The (0 0 1) face of lithium gallium oxide (P41212, tetragonal) (9.6 Å slab) was studied in DFT-LDA (remark: doubtful: it includes the strain energy of another functional's geometry), where its surface energy γ equals 1.8 J/m². Within r²SCAN, the (11-20) surface of WTiC2 (P-6m2) (3.6 Å film) is found to have a surface energy γ of 2.2 J/m². The (100) surface of Ga3NAs2 (I-4m2) (5.7 Å film) was studied in GGA-PBE, where its surface energy γ equals 0.6 J/m². Within SevenNet-l3i5 (machine-learned potential), the (11-20) face of Al2CTe (R3m, rhombohedral) (5.4 Å slab) is found to have a surface energy γ of 0.7 J/m². The (1 0 0) face of permingeatite (Cu3SbSe4) (8.6 Å slab) was studied in GGA-PBE, where its surface energy γ equals 0.5 J/m². The (0 0 1) face of cubic zirconium oxysulfide (11.4 Å slab) was studied in DFT-LDA (remark: doubtful: it includes the strain energy of another functional's geometry), where its surface energy γ equals 1.7 J/m². Within GGA-PBEsol, the (100) surface of Al3As2Bi (I-4m2) (8.3 Å film) is found to have a surface energy γ of 0.6 J/m². The (0 1 0) face of ordered Mg0.8Zn0.2O (Immm, orthorhombic) (8.4 Å slab) was studied in PBE+D4+U (remark: doubtful: it includes the strain energy of another functional's geometry), where its surface energy γ equals 1.1 J/m².